HfSiO4 (I41/amd), Al on Si's site next to F on O's site, charge -1, spin 1/2, about Cs symmetry, nucleus: Si with 4 O at 1.60 to 1.63 Å, 3.64 Å from the atom with the most spin, mean of 2 alike by HSE06 hybrid DFT (remark: this charge is never the stable one; the isotropic part lacks core polarization) -> principal ²⁹Si hyperfine value (smallest in size) -0.15 MHz, principal ²⁹Si hyperfine value (middle in size) 0.61 MHz, principal ²⁹Si hyperfine value (largest in size) -2.78 MHz
rock-salt ZnO co-doped with 25 at.% Na and 25 at.% Sc (cation basis), zero external stress, random alloy modelled by one Zn<sub>24</sub>Na<sub>12</sub>Sc<sub>12</sub>O<sub>48</sub> SQS by r2SCAN+rVV10 -> effective coordination number of Zn 5.5, mean bond length of Zn 2.133 Å, effective coordination number of Sc 5.8, mean bond length of Sc 2.115 Å, effective coordination number of Na 5.9, mean bond length of Na 2.298 Å
the reaction SiH3Cl* → SiH2Cl* + H* on Ni/Si-terminated NiSi(111) precovered with 1.7 CH2CHCH2 per nm², 1.16 nm² cell by harmonic transition-state theory on RPBE//rev-vdW-DF2 (remark: the barrier may be too low, as DFT didn't follow the whole path) -> log10 of the backward rate constant in s⁻¹ (300 °C, per site at unit coverages) 2.2, log10 of the reaction probability per collision from the gas (300 °C, if the layer doesn't block it) -5.4
monoclinic ZrO2 (P21/c), Ni on Zr's site, net spin 2 μB at charge +2 and 1 μB at charge +1, in a metastable form at charge +2 by HSE06 hybrid DFT (remark: the same atoms are lower as another defect; such energies were too low in their lab check) -> vertical emission energy if radiative (electron capture at charge +2) 3.78 eV
a-InGaZnO (In:Ga:Zn = 5:1:6), Ga atom (neighbours O at 1.81, 1.89 and 1.89 Å; H at 1.62 Å; nearest metal In at 3.04 Å; 1.62 Å from the defect) at an O vacancy holding one H (charge 0; as H on metal; the missing O was bonded to 1 In, 1 Ga and 1 Zn; nearest metals Ga at 2.0 Å, In at 2.1 Å, Zn at 2.5 Å, Zn at 3.3 Å and Zn at 3.7 Å) by HSE06 on r2SCAN geometries (remark: a learned potential made the glass; it may ionize in a larger cell; this form is never the stable one in HSE06) -> net s spin on the atom (in its PAW sphere) 0.009 electrons, net p spin on the atom (in its PAW sphere) 0.017 electrons, net d spin on the atom (in its PAW sphere) 0.003 electrons
gas-phase dissociative electron attachment e⁻ + P(NEt2)2(OH) → P(NEt2)2 + OH⁻ by PBE0-D3(BJ)//ωB97X-D3(BJ) (remark: not checked against measurements) -> thermochemical threshold energy at 0 K 2.39 eV
amorphous indium-zinc oxide (1:5 In:Zn), Zn atom (with a share of the trapped electrons; neighbours O at 1.98, 2.00 and 2.18 Å; nearest metal Zn at 2.46 Å; 1.67 Å from the defect) at an O vacancy (charge 0; the missing O was bonded to 4 Zn; nearest metals Zn at 1.7 Å, Zn at 1.7 Å, Zn at 1.8 Å, Zn at 2.4 Å and Zn at 3.2 Å) by r2SCAN meta-GGA (remark: a learned potential made the glass) -> gain of s electrons in the atom's sphere (relative to the same atom without the defect) 0.05
IGZO (P2/m), defect pair of a F interstitial defect and a Li-for-Zn substitution, cation-ordered structure, total magnetic moment 1 μB for q = -1 and 0 μB for q = -2 by r2SCAN + one-dimensional multiphonon theory with HSE06 coupling (remark: the pair isn't bound at some charges; from an extrapolated curve; near or past the s-wave limit, so it only shows fast capture; depends on where the coupling is taken; such values missed their lab check badly, and real capture can be far faster) -> direct multiphonon capture cross-section at 300 K (hole capture at charge -2) 3.5e-12 cm²
a-InGaZnO (In:Ga:Zn = 3:1:1), In atom (bonded to 5 O; 3.11 Å from the defect) at an O vacancy (charge +2; the missing O was bonded to 2 In and 1 Ga; nearest metals Ga at 2.1 Å, In at 2.2 Å, In at 2.3 Å, In at 3.1 Å and Zn at 3.4 Å) by r2SCAN meta-GGA (remark: not checked against measurements; a learned potential made the glass; without the cell's charged background, about 0.2 eV higher per unit of positive charge; with the core hole its sign may differ) -> initial-state In 1s binding-energy shift (relative to its element's mean in the defect-free film) 0.04 eV, initial-state In 1s binding-energy shift (relative to the same atom without the defect) -0.03 eV
Ge (Fd-3m), Ag on Ge's site at the 90° Shockley partial, Burgers vector 1/6⟨112⟩, line along ⟨110⟩, glide plane (111), core structure: glide set, with the single-period reconstruction, one defect per 16.1 Å of line by r2SCAN meta-GGA (remark: this method missed its lab check in Si) -> binding energy to the dislocation (positive if they attract, charge -1) 1.36 eV, binding energy to the dislocation (positive if they attract, charge 0) 1.35 eV
bare θ-TaN(0001), ending in Ta, ordered monolayer of the carboxylic acid C7H6O2 (R-COOH → RCOO* + ½ H2, R = phenyl), 3.36 molecules per nm², 1 per cell by rev-vdW-DF2 (remark: not checked against measurements; the uncoated surface has a lower, rebuilt form; a carboxylate has bent over, and binds through its carbon too) -> reaction energy per molecule (from the uncoated surface and the gas, negative if favourable) -3.61 eV, reaction energy per area (from the uncoated surface and the gas, negative if favourable) -12.1 eV/nm²
dissociation of adsorbed Al(CH<sub>3</sub>)I into adsorbed AlI and CH<sub>3</sub> on the (101) surface of θ-CuAl<sub>2</sub>, Al/Cu-terminated by r2SCAN+rVV10//rev-vdW-DF2 (remark: the same calculation in rev-vdW-DF2 missed its lab check) -> activation barrier from the adsorbed reactant 0.71 eV
Ru solute at the Σ9(114)[1-10] STGB in fcc Cu, 1 solute atom per 1.08 nm² by DFT (PBEsol) (remark: the same calculation in r2SCAN missed its lab check) -> segregation energy from a substitutional site in bulk Cu (negative if bound) (most stable site) -0.22 eV
subsurface interstitial F under the Si-terminated hexagonal MoSi<sub>2</sub>(10-11) surface, 1.4 F/nm², most stable site at depth ≤ 2.15 Å by BEEF-vdW on rescaled rev-vdW-DF2 geometries (remark: the same calculation in rev-vdW-DF2 missed its lab check on pure metals) -> absorption energy (F taken from gaseous HF minus ½ H2, negative if exothermic) 3.51 eV, energy relative to F on the surface 4.72 eV
ferroelectric o-phase (Pca21) Hf<sub>0.5</sub>Zr<sub>0.5</sub>O<sub>2</sub> (001) layer between two grounded Mo (110) contacts, 8 cation planes thick, ordered alloy, bcc Mo strained to fit the film, abrupt single-domain model, polarization counted from cubic fluorite, with Sc in place of all the outermost cations and 1/2 O removed for each outermost cation at its top interface by RPBE on r2SCAN+rVV10 geometries (remark: not checked against measurements; such voltages were far off in lab checks, mostly with the wrong sign) -> built-in voltage (top electron barrier minus bottom, at zero displacement field) 0.23 V
HfO2 (Pca21), F on O's site next to Mg on Hf's site, charge 0, spin 1/2, on the O site with 3 Hf at a mean 2.10 Å, about C1 symmetry, nucleus: F with 2 Hf at 2.10 to 2.22 Å and 1 Mg at 2.33 Å, part of the defect, 3.06 Å from the atom with the most spin by HSE06 hybrid DFT (remark: this charge is never the stable one; the electron may be partly the host's own; in a test radical the isotropic part was over 25% off the all-electron value) -> principal ¹⁹F hyperfine value (smallest in size) -5.18 MHz, principal ¹⁹F hyperfine value (middle in size) -5.25 MHz, principal ¹⁹F hyperfine value (largest in size) 6.55 MHz, core-polarization part of the isotropic ¹⁹F hyperfine coupling -1.16 MHz
gaseous CoCp(py)⁻, doublet, anion of: (cyclopentadienyl)(pyridine)cobalt by ωB97X-D3(BJ) -> Hirshfeld charge on the Co atom 0.08 e, Hirshfeld charge on the cyclopentadienyl ligand -0.50 e, Hirshfeld charge on the pyridine ligand -0.58 e, Hirshfeld spin population on the Co atom 1.80, Hirshfeld spin population on the cyclopentadienyl ligand 0.07, Hirshfeld spin population on the pyridine ligand -0.88
osmium (P6<sub>3</sub>/mmc), substitutional Hf impurity by r2SCAN meta-GGA (remark: not checked against measurements) -> solution energy (against bulk Hf) -0.43 eV
ceria (CeO<sub>2</sub>) (Fm-3m), Fe interstitial defect by r2SCAN with HSE06 band edges (remark: a lower state may be missing; less sure for a partly filled d or f shell; r2SCAN misplaces the host's 4f levels; an unsure finite-size correction; the host's gap may be too narrow) -> transition level above valence band (+5/+4) 0.67 eV, transition level below conduction band (+5/+4) 2.96 eV
hydroxylated α-cristobalite SiO<sub>2</sub>(101) (single silanols, 4.9 OH/nm²), band of the symmetric Al-O stretch of OH bonded to Al (mixed with the Al-O stretch of O bonded to Al and Si; bend of OH bonded to Al; one mode per cell) at the reacting site before the step Al-O-H* + Hf(NMe2)4 → Al-O-Hf(NMe2)3* + HNMe2 (earlier: AlMe3 monomer binds at O-H and loses Me as CH4, then H2O replaces the grafted group's Me with OH, releasing CH4 (twice)), supercell cross-section 1.6 nm² by r2SCAN+rVV10 (remark: less sure, as it couples to atoms that were held) -> share of the named motion in the band 34 %
adsorbate-free Co (0001) facet, O atom (bonded to S) of intact adsorbed MeSO3H, 1.19 nm⁻² coverage by r2SCAN ΔSCF on r2SCAN+rVV10 geometries (remark: its lab check passed, but had no case like this; at best metastable, as a reacted form is lower) -> core-level O 1s binding energy (from the Fermi level, calibrated to one measured line) 532.18 eV
decomposition of surface-bound MoCl<sub>4</sub> to surface-bound MoCl<sub>3</sub> and Cl on Mo(110) with 10.7 coadsorbed NH per nm², cell cross-section 1.12 nm^2 by harmonic transition-state theory on rev-vdW-DF2 (remark: this method missed its lab check on clean surfaces' barriers; may be too fast, as any rise to the separated fragments isn't counted) -> log10 of the reaction probability per collision from the gas (300 °C, if the layer doesn't block it) 0.0
C6H6 adsorbed on Rh(100) by optB88-vdW//rev-vdW-DF2 (remark: the same calculation in rev-vdW-DF2 missed its lab check on binding energies) -> harmonic free energy of adsorption at 10 Pa (200 °C) -1.53 eV, harmonic free energy of adsorption at 10 Pa (300 °C) -1.27 eV, harmonic free energy of adsorption at 10 Pa (400 °C) -1.02 eV
bare (110) surface of RuO<sub>2</sub>, ordered monolayer of the thiol C4H10S (R-SH → RS* + H*, R = butyl, H* on a surface anion), surface density 2.55 molecules per nm², 1 in each cell by r2SCAN+rVV10 on rev-vdW-DF2 geometries (remark: this kind of calculation missed its lab check; r2SCAN+rVV10's magnetism here may be an artefact; such changes were mostly too negative; without spin, though the layer may be magnetic) -> change in work function on coating -0.85 eV